Calculated properties

Compound & Case & Functional & Remark & Result \\
\hline
O vacancy near the interface of orthorhombic HfO2(100) on amorphous SiO2 & 5.8 Å into the orthorhombic HfO2 from interface 1, at a site bonded to 3 Hf, Fermi level at the VBM of orthorhombic HfO2, against O2 molecules & HSE06 hybrid DFT & one site in one model; not checked against measurements & formation energy, charge state +2 -1.19 eV; formation energy, charge state +1 2.48 eV; formation energy, charge state 0 6.58 eV; formation energy, charge state -1 11.90 eV; formation energy, charge state -2 17.23 eV \\
OH on Ir(211) with 1.8 preadsorbed CH2CHCH2 per nm² & surface cell area 1.09 nm² & rev-vdW-DF2 & this method missed its lab check on clean surfaces & formation energy relative to H2O(g) and H2(g) -0.56 eV; weakening of adsorption relative to the clean surface (positive if weaker) 0.12 eV \\
interstitial H near the pseudomorphic In0.5Ga0.5P/GaAs(001) interface & 0.4 Å into the GaAs from interface 1, bonded to 1 P at charge +1, bonded to 1 Ga at charge -1, Fermi level at the VBM of GaAs, against H2 molecules & HISS & one site in one model; not checked against measurements & formation energy, charge state +1 0.41 eV; formation energy, charge state 0 1.90 eV \\
F on O's site in amorphous Ga-Zn oxide (Ga:Zn = 5:1) & at an O site originally bonded to Ga at 1.81 Å, Ga at 1.92 Å, Zn at 2.02 Å, Fermi level at the conduction band minimum, against ½F2 and ½O2 & HSE06 hybrid DFT & a learned potential made the glass; not checked against measurements; one site in one model & formation energy of the defect in the +1 charge state -0.35 eV \\